Simulation summary

DFT-LDA predicts that Au2As2SeS (Pc) (remark: doubtful: it includes the strain energy of another functional's geometry) has an AuAsS–AuAsSe mixing energy (Pca21 endmembers as reference) of 2.791 meV/atom.